C10H12Cl2AgN4O2 [P-1], at 1.5 GPa by rVV10 (remark: doubtful: the average over energy may be far from the value at the Fermi level itself, and can even change the other way) -> DOS near E_F (about ±0.4 eV) 0.089 states/eV per atom
MoCo2Al [Fm-3m], spins up-up-down-down by DFT (LDA) -> DOS near E_F (about ±0.4 eV) 1.252 states/eV per atom, maximum site-projected spin moment 0.646 μ_B
Hf3TaSe8 [R-3m] by r2SCAN+D3(BJ) -> DOS near E_F (about ±0.4 eV) 0.288 states/eV per atom
Ni2W2S3Se5 [P3m1], on the lattice of Sn2W2S3Se5 by rev-vdW-DF2 -> DOS near E_F (about ±0.4 eV) 0.531 states/eV per atom
Sn8GePb7 [P-4], -2.4% biaxial strain in the (110) plane by WC -> DOS near E_F (about ±0.4 eV) 0.191 states/eV per atom
Pt7Ni [I4/mmm] by DFT (r2SCAN) (remark: not the ground state) -> DOS near E_F (about ±0.4 eV) 1.340 states/eV per atom, largest normal-mode wavenumber at the simulation cell's Brillouin-zone center 207.4 cm-1, maximum site-projected spin moment 1.090 μ_B
9R-BaRuO3 [R-3m], +1% biaxial strain in the (0001) plane by DFT (r2SCAN) -> DOS near E_F (about ±0.4 eV) 0.600 states/eV per atom, strain-induced change in total energy 1.655 meV atom⁻¹, avg. in-plane stress (+ = tension) 2.208 GPa
BaIn [P-1] by DFT-PBEsol -> DOS near E_F (about ±0.4 eV) 0.701 states/eV per atom
C26H12Cl4GaSe14 [P21/m], on the lattice of C26H12Cl4GaS14 by TM -> DOS near E_F (about ±0.4 eV) 0.051 states/eV per atom
Ag3VSe4 [Imm2] by DFT-PBEsol -> DOS near E_F (about ±0.4 eV) 0.330 states/eV per atom, spin polarisation near the Fermi level -6.38 %, maximum site-projected spin moment 0.550 μ_B
Sr2Mg2ZnHg3Si4 [Cm], on the lattice of Sr2Mg2ZnCu3Si4 by DFT-PBEsol -> DOS near E_F (about ±0.4 eV) 0.178 states/eV per atom, Voigt–Reuss–Hill shear modulus 44.40 GPa, E_VRH 117.4 GPa, Poisson's ratio from the Hill-averaged bulk and shear moduli 0.322, polycrystalline P-wave velocity 4.707 km s⁻¹, polycrystalline shear wave velocity 2.411 km s⁻¹
Fe5CoGa2 [Pbam], -1.5% uniaxial strain along [100] by DFT-PBEsol -> DOS near E_F (about ±0.4 eV) 0.759 states/eV per atom, spin polarisation near the Fermi level -51.09 %, maximum site-projected spin moment 2.416 μ_B, strain-induced change in total energy 1.554 meV atom⁻¹, tension-positive uniaxial stress -2.877 GPa
La4AgS7 [C2/m], -1.2% biaxial strain in the (010) plane by DFT (r2SCAN) (remark: doubtful: a missing or small moment may come from starting with too little spin, or none) -> DOS near E_F (about ±0.4 eV) 0.057 states/eV per atom
AuNi8CuSn2 [P3m1] by DFT-PBEsol -> DOS near E_F (about ±0.4 eV) 1.107 states/eV per atom
B5AlN4Sb2 [R3] by DFT-PBEsol -> DOS near E_F (about ±0.4 eV) 0.092 states/eV per atom
Y5O7 [C2/m], +1.5% uniaxial strain along [010] by HISS -> DOS near E_F (about ±0.4 eV) 0.105 states/eV per atom, strain-induced change in total energy 2.484 meV atom⁻¹, tension-positive uniaxial stress 3.958 GPa
ScFe6Ge4 [R-3m], spins parallel by SOGGA -> DOS near E_F (about ±0.4 eV) 1.000 states/eV per atom, spin polarisation near the Fermi level -38.68 %, maximum site-projected spin moment 1.714 μ_B
SrLaO4 [C2/m], C2/m order with 54% unlike pairs by DFT (LDA) -> DOS near E_F (about ±0.4 eV) 0.892 states/eV per atom
MgZrNi2 [P4/mmm], P4/mmm order with 33% unlike pairs by vdW-DF2 -> DOS near E_F (about ±0.4 eV) 0.703 states/eV per atom
CoCu4Al7 [Cmm2], at 8 GPa by DFT-PBEsol -> DOS near E_F (about ±0.4 eV) 0.387 states/eV per atom
Al2BN2As [P3m1], on the lattice of Al2BN2P by DFT (LDA) -> DOS near E_F (about ±0.4 eV) 0.152 states/eV per atom
TaCo4Ge6 [I-42m] by DFT (r2SCAN) (remark: doubtful: the average over energy may be far from the value at the Fermi level itself, and can even change the other way) -> DOS near E_F (about ±0.4 eV) 0.495 states/eV per atom
CoPtIr2Ge2Si6 [Pm], -3% biaxial strain in the (001) plane, other dimensions held by DFT-PBEsol -> DOS near E_F (about ±0.4 eV) 0.268 states/eV per atom, strain-induced change in total energy 33.47 meV atom⁻¹, avg. in-plane stress (+ = tension) -12.58 GPa
Ti2Co4CuRh [P4/mmm], at 2.5 GPa by DFT (r2SCAN) (remark: doubtful) -> DOS near E_F (about ±0.4 eV) 0.493 states/eV per atom, spin polarisation near the Fermi level -74.76 %, maximum site-projected spin moment 1.780 μ_B